ordered InAs0.5P0.5 (space group P-4m2) / GGA-PBE / calculated electronic band gap 0.2 eV
Mo3Al5 (space group P4/mmm), +3% shear strain between [110] and [001] / GGA-PBE / calculated electronic band gap 0.0 eV